| formula | symmetry | functional | result |
|---|---|---|---|
| Zr2AgGa | P4/mmm | SOGGA | lowest optical phonon at the zone centre (negative if imaginary) 111.5 cm⁻¹ |
| CV2 | P-3m1 | DFT-LDA | lowest optical phonon at the zone centre (negative if imaginary) 223.6 cm⁻¹ |
| K2Li2TiSe4 | C2/m | PET-OMat-S (machine-learned potential) | lowest optical phonon at the zone centre (negative if imaginary) -122.0 cm⁻¹ |
| B19 TiPt | Pmma | PET-OMat-S (machine-learned potential) | lowest optical phonon at the zone centre (negative if imaginary) 65.30 cm⁻¹ |
| CuTaO3 | R-3 | GGA-PBEsol | lowest optical phonon at the zone centre (negative if imaginary) 62.70 cm⁻¹; mean electronic relative permittivity 8.436; long-wavelength refractive index (mean over directions) 2.904 |
| ordered YClI1.5Br0.5 | P1 | PET-OMat-S+D3(BJ) (machine-learned potential) | lowest optical phonon at the zone centre (negative if imaginary) 35.63 cm⁻¹ |
| ScPdCuSn | F-43m | GGA-PBEsol | lowest optical phonon at the zone centre (negative if imaginary) 99.50 cm⁻¹ |
| 2H-ScCuO2 | P6_3/mmc | r²SCAN | lowest optical phonon at the zone centre (negative if imaginary) 49.13 cm⁻¹; mean lattice thermal conductivity at 300 K 24.11 W/(m K); lattice thermal conductivity across the c axis at 300 K 20.68 W/(m K); lattice thermal conductivity along the c axis at 300 K 30.96 W/(m K); mean lattice thermal conductivity at 300 K with a single isotope of each element 24.73 W/(m K) |